Simulation summary

When indium gallium aluminum phosphide (InGaAlP3) in Pmm2 is calculated with PET-OMat-S (machine-learned potential) (remark: without LO-TO splitting), the highest optical phonon frequency at Γ is 429 1/cm. We ran HSE06 on SrAl2Y in Fm-3m and found that its c44 is 54.26 GPa, its νH is 0.221, its polycrystalline longitudinal sound velocity is 4.901 km s⁻¹, its isotropic aggregate VS is 2.932 km s⁻¹ and its Debye temperature ΘD from the average sound velocity is 324.0 K. When Y6Ge2TeSe3 in C2 is calculated with SevenNet-l3i5 (machine-learned potential), the bulk modulus B is 61 GPa. We ran LAK on scandium tin nitride (Sc6Sn2N) in Fm-3m and found that its formation energy per atom is -0.78 eV per atom. When tungsten vanadium silicide (WVSi2) in P4mm is calculated with PBEsol, the V/N is 13.2 Å^3/atom. When gold aluminum sulfide (AuAlS2) in C2/c (+1.5% biaxial (001) strain at constant perpendicular cell length) is calculated with r²SCAN, the computed Eg is 1.20 eV. We ran PBEsol on Rb2NaTa3O9 in P-3m1 and found that its bulk modulus B is 202 GPa. We ran r²SCAN on VRu2Zn intermetallic in P4/mmm (-0.5% uniaxial strain parallel to [110]) and found that its electronic DOS in a window of about ±0.2 eV centered on the Fermi energy is 0.641 states/eV per atom, its ⟨vF⟩ is 3.713 10⁵ m/s, its strain energy per atom is 0.299 meV/atom and its uniaxial stress (+ tensile, − compressive) is -1.487 GPa. When potassium barium bismuth antimonide (K2Ba2BiSb) in P-4m2 (2/2 superlattice) is calculated with HSE06, the computed Eg is 1.44 eV. We ran LDA on RhPtAl2 intermetallic in Pmmm and found that its V/N is 13.5 Å^3/atom. We ran HSE06+D3 on aluminum monosulfide in P63/mmc (external pressure of 3 GPa) and found that its lowest ω_opt(Γ) (< 0 if imaginary) is 38.32 1/cm. When Cu2ZnSiSe2Te2 in Fmm2 is calculated with HSE06, the computed Eg is 1.02 eV. We ran r²SCAN on Ca2SeTe in P4/mmm and found that its mass density is 4.044 g/cm3, its nearest-neighbor distance averaged over all atoms is 3.087 angstrom, its lattice parameter a is 4.366 angstrom, its lattice parameter c is 6.175 angstrom and its mean distance between the calcium site and the 6 closest atoms is 3.088 angstrom. When LuCuO2 in P63/mmc (on the lattice of YCuO2) is calculated with PBEsol, the computed direct gap Eg,dir is 2.327 eV. When palladium platinum telluride (PdPtTe10) in P-1 is calculated with HSE06, the computed Eg is 0.00 eV. When zircon-type LuPO4 in I41/amd (-1.5% uniaxial strain along [001]) is calculated with HSE06, the computed Eg is 8.12 eV. Experimentally, unstrained LuPO4 (I41/amd) has a band gap of 8.27 eV (approximate).